First-principles data

reaction Mo((CH3)3CN)2Cl2* + Al* → Mo((CH3)3CN)2Cl* + AlCl* on Mo(110) precovered with 14.3 Al per nm², slab cell with a surface area of 1.75 nm² by rev-vdW-DF2 -> breaking Mo-Cl bond distance at the TS 2.89 angstrom, forming Cl-Al bond distance at the TS 2.36 angstrom, imaginary frequency of the transition state (magnitude, rigid slab) 81 cm-1, ΔZPE‡ (forward) -0.03 eV